DFT results

rMS-RPBEl run on PdNi2AgSn2 in Cmmm, #65 finished: density of states within about 0.2 eV of the Fermi level = 0.496 states/eV per atom
TASK run on TaMoSSe3 in P3m1, #156 finished: density of states within about 0.2 eV of the Fermi level = 0.375 states/eV per atom
BLYP run on TiMoCo6 in P4/mmm, #123, with the lattice vectors of TiMoRu6 (remark: doubtful) finished: density of states within about 0.2 eV of the Fermi level = 1.082 states/eV per atom, spin polarisation near the Fermi level = -84.17 %, largest spin moment on one atom = 0.969 μB
rSCAN run on TiCo2Al3 in P4/mmm, #123 finished: density of states within about 0.2 eV of the Fermi level = 0.481 states/eV per atom
HSE06 run on Ag3CuAl2 in P3m1 finished: density of states within about 0.2 eV of the Fermi level = 0.214 states/eV per atom
HISS+SOC run on TiPtNiZn in I-4m2, #119 finished: density of states within about 0.2 eV of the Fermi level = 0.067 states/eV per atom
HSE06 run on PdCuZn2 in Fm-3m, on the lattice of PdCuAl2 finished: density of states within about 0.2 eV of the Fermi level = 0.258 states/eV per atom, mean Fermi velocity = 13.46 10⁵ m/s
OFR2 run on Cu5Sn2 in P4/mmm, #123 finished: density of states within about 0.2 eV of the Fermi level = 0.313 states/eV per atom
WC run on ZrTaW2Si2 in Fmm2, #42 finished: density of states within about 0.2 eV of the Fermi level = 0.763 states/eV per atom
OFR2 run on CaLaS2 in R-3m, #166 finished: density of states within about 0.2 eV of the Fermi level = 0.395 states/eV per atom, mean Fermi velocity = 5.489 10⁵ m/s
r2SCAN run on Nb2TiCN2 in I4/mmm, #139 finished: density of states within about 0.2 eV of the Fermi level = 0.332 states/eV per atom
rMS-RPBEl run on La2PAs in R-3m, #166 finished: density of states within about 0.2 eV of the Fermi level = 0.061 states/eV per atom
PBEsol run on FeGa in Pm-3m, #221, with the lattice vectors of FeAl finished: density of states within about 0.2 eV of the Fermi level = 1.147 states/eV per atom, mean Fermi velocity = 2.837 10⁵ m/s, spin polarisation near the Fermi level = -72.63 %, largest spin moment on one atom = 0.706 μB
PBEsol run on In2Al2As3Bi in Pmm2 finished: density of states within about 0.2 eV of the Fermi level = 0.038 states/eV per atom, shear modulus (Hill average) = 26.60 GPa, Young's modulus (Hill average) = 68.86 GPa, Poisson's ratio (Hill average) = 0.294, longitudinal speed of sound in a polycrystal = 4.103 km/s, transverse speed of sound in a polycrystal = 2.215 km/s
WC run on La2InAl in P4/mmm finished: density of states within about 0.2 eV of the Fermi level = 0.529 states/eV per atom, mean Fermi velocity = 3.249 10⁵ m/s
PBEsol run on YAg3Ge in P4mm, #99 finished: density of states within about 0.2 eV of the Fermi level = 0.537 states/eV per atom, shear modulus (Hill average) = 23.39 GPa, Young's modulus (Hill average) = 64.57 GPa, elastic constant C11 = 101.9 GPa, elastic constant C12 = 87.46 GPa, elastic constant C13 = 76.61 GPa